When a (100) film of SrSnP (strontium tin phosphide) (thickness t ≈ 9 Å (ordered-cell indices)) is calculated with r2SCAN+rVV10, the WF is 3.46 eV. When Al_As[0] (site 1 of 2) in Al6As5Sb (P31m) (calculated in a cell of 36 atoms) is calculated with GGA-PBEsol, the average outward displacement of the defect's nearest neighbors is 0.085 Å and the maximum host-atom displacement is 0.139 Å.